cuprite (red copper oxide), Na(Cu) defect, charge 0, atom: Cu with 2 O at 1.83 to 1.84 Å, 3.1 Å from the defect by r2SCAN ΔSCF (remark: such values missed their lab check, which had only other elements) → core-level Cu 2p binding-energy shift (relative to the perfect crystal) 0.16 eV, initial-state part of the Cu 2p shift (relative to the perfect crystal) 0.09 eV, final-state (screening) part of the Cu 2p shift (relative to the perfect crystal) 0.07 eV